{"compound": "aqueous species Zn(C7H5O2)(H2O)5⁺", "system": "octahedral, singlet, ligand bound by 1 carboxyl O; ligand, in any protonation state: benzoate", "method": "ωB97M-V/SMD//B3LYP-D4 with 12 explicit outer waters", "summed IAO partial charge of the outer waters [e]": 0.38}
{"compound": "tetragonal P42/nmc Hf0.5Zr0.5O2 with Sb substituting 6.25% of the cation sites and charge-compensating vacancies on 1.56% of the O sites", "system": "σ = 0, single SQS configuration, Hf15Zr15Sb2O63", "method": "DFT-PBEsol", "remark": "the same calculation in r2SCAN+rVV10 missed its lab check; the tetragonal cell is distorted, and is tetragonal only on average", "E − E_Pca2_1 [meV per formula unit]": 18.8}
{"compound": "reaction Mo(C6H6)2* → Mo(cyclo[CCHCHCHCHCH])(C6H6)* + H* on Si-terminated tetragonal MoSi2(112)", "method": "harmonic transition-state theory on RPBE//rev-vdW-DF2", "remark": "the barrier may be too low, as DFT didn't follow the whole path; no saddle, as the path falls straight to the products", "log10 of the reverse reaction rate per site in s⁻¹ at unit coverages and 300 °C": -7.8, "log₁₀ of the surface reaction probability per collision from the gas phase at 300 °C": -9.2}
{"compound": "AlN", "system": "nitrogen–nitrogen defect pair (N_i–N_i), charge 0, atom: Al with 6 N at 1.86 to 2.31 Å, 1.9 Å from the defect", "method": "HSE06 ΔSCF on r2SCAN geometries", "remark": "such values missed their lab check, which had only other elements", "Al 2p XPS chemical shift relative to the defect-free host [eV]": 0.22}
{"compound": "Au", "space_group": "Fm-3m", "system": "migration of a substitutional Ga impurity atom into a neighboring V_Au, jump distance 2.92 Å, fractional displacement (0, 0.5, 0.5)", "method": "PBEsol + a wind-force scattering model", "remark": "the same calculation in r2SCAN missed its lab check", "K (= Z*w·ρ, j ∥ jump direction, negative along the electron flow) [uOhm cm]": -182}
{"compound": "a regular Zn-O bond near the interface of amorphous Al2O3 on amorphous InGa3Zn2O8", "system": "1.6 Å into the amorphous InGa3Zn2O8 from interface 1, total charge 0, reaction: Zn-O + H2 → Zn-H + H-O", "method": "HSE06 + transition-state theory with a kT/h prefactor", "remark": "one path at one site in one model; not checked against measurements", "order of magnitude, log10(k/s⁻¹), of the forward rate with zero-point vibrational energy correction at 125 °C": 7.6, "order of magnitude, log10(k/s⁻¹), of the forward rate with zero-point vibrational energy correction at 400 °C": 10.0, "log10 of the reverse-reaction rate per second with zero-point vibrational energy correction, 125 °C": 10.4, "log10 of the reverse-reaction rate per second with zero-point vibrational energy correction, 400 °C": 11.7}
{"compound": "Cu2O", "space_group": "Pn-3m", "system": "C on O's site", "method": "DFT-HSE06", "ZPL (e⁻ capture at q = 0) [eV]": 1.16, "lattice relaxation energy for electron capture by the 0 charge state [eV]": 0.11, "avg. phonon energy (e⁻ capture at q = 0) [meV]": 34, "configuration-coordinate crossing-point barrier for electron capture by the 0 charge state [eV]": 2.61, "luminescence band maximum for radiative capture of an electron by the defect with charge 0 [eV]": 1.06, "photoluminescence linewidth at 300 K for recombination of a conduction-band electron with the defect in charge state 0 [eV]": 0.19}
{"compound": "InGaZnO4", "space_group": "P2/m", "system": "Si on Ga's site, Ga and Zn ordered in rows, charge +1, Cs symmetry", "method": "PBEsol at r2SCAN's lattice", "⟨d(Si–O)⟩ over 4 O neighbors of the defect Si [angstrom]": 1.682}
{"compound": "protonolysis reaction SiHCl3(g) + H2O2(g) → SiCl3OOH(g) + H2(g)", "method": "PBE0-D3(BJ)//ωB97X-D3(BJ)", "reaction enthalpy ΔHr (298 K) [kJ/mol]": -72.7}
{"compound": "SiGe:B (F-43m, [B] = 1.5×10²¹ cm⁻³, 6.25% of the Ge sublattice)", "system": "ordered alloy, neutral dopants in a periodic supercell, undoped r2SCAN lattice parameters, without SOC", "method": "HSE06 on r2SCAN geometries", "remark": "not checked against measurements", "position of the L conduction-band minimum relative to Ec before doping [eV]": 0.426, "change from undoped to doped in the band-edge-referenced energy of the L conduction valley [eV]": -0.017}
{"compound": "α-quartz SiO2", "space_group": "P3_221", "system": "carbon interstitial defect (C_i), charge +1, spin 1/2, about C1 symmetry, nucleus: Si with 3 O at 1.58 to 1.59 Å and 1 C at 2.00 Å, 2.64 Å from the atom with the most spin", "method": "r2SCAN on HSE06 geometries", "remark": "a lower, rearranged state exists", "spin density integrated over the atom's Voronoi cell [electrons]": 0.096}
{"compound": "Ru (0001), bare", "system": "reaction [C5H14NSi]* + HfI4 → I* + [C5H14NSi]HfI3* at a full inhibitor layer of (dimethylamino)trimethylsilane (bound by SiMe3(NMe2) → SiC5H14N* + ½ H2; 1.9 per nm²), lateral cell area: 1.57 nm²", "method": "rev-vdW-DF2//r2SCAN+rVV10", "remark": "not checked against measurements", "energy of the adsorbed products relative to the separated reactants [eV]": -0.65}
{"compound": "bare Cu(111)", "system": "reaction HfCp(NMe2)3 → C11H22HfN3* + H* (by C-H scission; HfCp(NMe2)3 = (cyclopentadienyl)tris(dimethylamido)hafnium) at a full inhibitor layer of benzenethiol (bound by PhSH → C6H5S* + ½ H2; 5.4 per nm²), less one molecule per cell,, 1.48 nm² cell", "method": "optB88-vdW//r2SCAN+rVV10", "remark": "not checked against measurements; a higher saddle may lie on the way; a surface atom is drawn up, over an unknown barrier; an unconfirmed saddle", "ΔETS (vs. separated reactants) [eV]": 1.91, "barrier height measured from the adsorbed state [eV]": 2.78, "increase in TS energy caused by the inhibitor, relative to the uninhibited surface, each at its best site [eV]": 2.44}
{"compound": "amorphous In-Ga mixed oxide with a molar In-to-Ga ratio of 1:2", "system": "O atom (bonded to 2 In and 1 Ga; 3.93 Å from the defect) at an O vacancy (charge 0; the missing O was bonded to 2 In and 2 Ga; nearest metals Ga at 1.8 Å, In at 1.8 Å, Ga at 2.2 Å, In at 2.8 Å and Ga at 3.5 Å)", "method": "DFT-r2SCAN", "remark": "not checked against measurements; a learned potential made the glass; includes a lasting rearrangement of the glass; with the core hole its sign may differ", "initial-state oxygen 1s core-electron binding energy minus its mean value in the film without defects [eV]": -0.26, "initial-state O 1s core-level binding energy shift relative to the same atom in the defect-free structure [eV]": -0.19}
{"compound": "elementary step NH* → H* + N* on NH/Rh(111) (6.0 NH nm⁻² preadsorbed)", "system": "simulation cell of 1.01 nm² in the surface plane", "method": "harmonic transition-state theory on optB88-vdW//rev-vdW-DF2", "remark": "the same calculation in rev-vdW-DF2 missed its lab check on clean surfaces' barriers; the layer rearranges into a higher form than its reference, and a lower one may exist", "log10 k_fwd (s⁻¹) at 200 °C": 2.0, "log10 k_fwd (s⁻¹) at 300 °C": 4.0, "log10 k_fwd (s⁻¹) at 400 °C": 5.4, "log10 of the reverse reaction rate per site in s⁻¹ at unit coverages and 300 °C": 4.1}
{"compound": "W (110), bare", "system": "HfCl4 adsorbed on a full inhibitor layer of methanethiol (bound by MeSH → CH3S* + ½ H2; 8.1 per nm²), less one molecule per cell,, lateral cell area: 1.48 nm²", "method": "transition-state theory on optB88-vdW//r2SCAN+rVV10", "remark": "not checked against measurements; the reference layer relaxed to a lower form; with estimated vibrations", "lg(k_des/s⁻¹), molecular desorption, T = 150 °C": 11.5, "lg(k_des/s⁻¹), molecular desorption, T = 250 °C": 12.5}